Calculated properties

Calculations on MgZrN₂ (space group I4₁/amd) with AFQMC on cohesion (against r2SCAN) yield a ΔE_coh (AFQMC − DFT) of 0.07 eV/atom.